Computed values

Sc$_{2}$Ge$_{2}$Te$_{5}$ (#8) by r2SCAN+rVV10 → volume 28.6 Å³/atom
ClF5 (Cmc21) by HSE06 → calculated least direct gap 5.44 eV
lanthanum thorium protactinium oxide La$_{3}$Th$_{3}$PaO$_{13}$ (#146) by r2SCAN, at 300 K with vibrations → volume at 300 K with vibrations by r2SCAN 15.77 Å³ per atom
indium iridium oxide InIrO (#147) by r²SCAN → density 12.03 g/cm³, energy above competing phases 102 meV/atom, cohesive energy 5.09 eV/atom, states at Fermi level 0.38 per eV per atom